Computed values

tetragonal Ti₆CuGa (I4/mmm) was studied in r2SCAN, where its mean atomic volume equals 16.0 Å3/atom.
Within r2SCAN, triclinic Y₄O₅ (P-1) is found to have a mean atomic volume of 16.7 Å3/atom.